crystal	space group	system	method	result	expt.
Ca<sub>2</sub>Pd<sub>2</sub>Au<sub>3</sub>	C2/m	(110) surface plane, 12.0 Å thick film	PET-OMat-S (machine-learned potential)	γ<sub>surf</sub> 0.9 J m-2	-
HfPd<sub>5</sub>Zn	P4/mmm	neutral Zn on the Hf site, 28-site supercell	r2SCAN+D3(BJ)-ATM	density of states within about 0.4 eV of the Fermi energy 0.546 states/eV per atom	-
Zn<sub>2</sub>SnSeS<sub>3</sub>	Cm	-	SOGGA11	cell volume per atom 26 Å³/atom	-
MgRuIrGe	F-43m	(110) surface plane, 8.5 Å thick film	MS1	calculated VBM–CBM gap 0.0 eV	-
15R-SiC	-	Ru-on-Si substitution (site 2 of 5), 1 in every 20 substituted	HSE06	calculated largest spacing between adjacent energy levels near the Fermi level 1.617 eV; calculated E<sub>LUMO</sub> − E<sub>HOMO</sub> 1.617 eV	undoped SiC (15R, R3m): band gap 3.0 eV (indirect)
Ba5Pd2Sn	Fmmm	Cu substituting for Pd, 1 in 8	r2SCAN	unit cell dimension a 12.34 angstrom; lattice constant b 12.40 angstrom; c-axis lattice parameter 16.00 angstrom; ⟨d<sub>NN</sub>⟩ at the dopant site 2.596 angstrom; per-atom volume change ΔV/V<sub>0</sub> 0.575 %	-
TiCoCuAl	F-43m	Ni-on-Cu substitution, 1 in every 8 substituted	HSE03	density of states within about 0.4 eV of the Fermi energy 0.584 states/eV per atom	-
SmPdP	P6<sub>3</sub>/mmc	-	r2SCAN	density of states within about 0.2 eV of the Fermi energy 1.503 states/eV per atom; spin polarization near the Fermi level 87.46 %; largest single-site spin moment (m<sub>max</sub>) 5.460 μB	-
ScRhCoSi<sub>2</sub>	I-4m2	-	optPBE-vdW	density of states within about 0.2 eV of the Fermi energy 0.488 states/eV per atom	-
SrBiO2Br	P21/m	(110) surface, 10.8 Å film	r2SCAN+rVV10	ionization potential (IP) 6.2 eV	-
IrNiCu<sub>2</sub>	P4mm	-	PBEsol	cell volume per atom 12 Å³/atom	-
Cu2AgIn2Sn	P-4m2	-	HSE06	calculated VBM–CBM gap 0.0 eV	-
ScRh<sub>6</sub>Ga<sub>5</sub>	Cmmm	(010) surface plane, 19.2 Å thick film	PBEsol	γ<sub>surf</sub> 1.6 J m-2	-
ordered LaP<sub>0.2</sub>As<sub>0.8</sub>	Immm	(100) surface plane, 4.3 Å thick film	PBEsol	γ<sub>surf</sub> 1.0 J m-2	-
ordered ZnSe<sub>0.5</sub>Te<sub>0.5</sub>	Cm	-	HSE06	calculated largest spacing between adjacent energy levels near the Fermi level 1.918 eV; calculated E<sub>LUMO</sub> − E<sub>HOMO</sub> 1.918 eV	ZnSe0.5Te0.5 (alloy, F-43m): band gap 2.3 eV
Ca<sub>2</sub>YAu<sub>3</sub>	Cmmm	neutral Y on the Ca site, 24-atom simulation cell, with respect to the elemental phases	PET-MAD-S 1.6 (machine-learned potential)	E<sub>form</sub> -0.2 eV	-